SrMg₂F₆ [#162]; r2SCAN; single-axis rms displacement u_rms (Sr, 298 K) 0.094 Å; single-axis rms displacement u_rms (Mg, 298 K) 0.091 Å; single-axis rms displacement u_rms (F, 298 K) 0.116 Å